First-principles data

hydroxylated rutile SnO2(110), with 4.7 terminal OH and 4.7 bridging OH per nm² (1.29 nm² cell) was studied in HSE06-D3(BJ)//r²SCAN+rVV10 (remark: sensitive to the slab's thickness), where its slab E_HOMO (vacuum level = 0) equals -8.39 eV and its conduction band minimum of the slab relative to vacuum equals -5.00 eV.